| compound | symmetry | system | functional | computed bandgap [eV] | experiment |
|---|---|---|---|---|---|
| Al2 In1 N6 Sc3 | Cm, monoclinic | - | r²SCAN | 1.67 | - |
| In2AlN3 | Cm | - | HSE06@PBE | 1.58 | - |
| aluminum arsenide | - | (110)-oriented slab, around 12 Å in thickness | r²SCAN | 1.38 | - |
| zinc-blende GaP | F-43m | (110) surface, 3.9 Å film | PBE | 1.84 | bulk GaP (sphalerite, F-43m): band gap 2.24 eV (298 K) |